crystal & space group & method & result \\
\hline
LiY2SbO6 & P21/c & HSE06 & calculated band gap 6.1 eV \\
(105)-oriented Re$_2$Ta$_3$ surface & I4/mmm, No. 139 & r2SCAN & surface energy 3.2 J/m² \\
GaHgLiF$_6$ & P-31c, No. 163 & r2SCAN+rVV10 & net moment 0.0 μB per atom \\
CuHf$_2$C & P6$_3$/mmc, No. 194 & r2SCAN & bulk modulus 153 GPa \\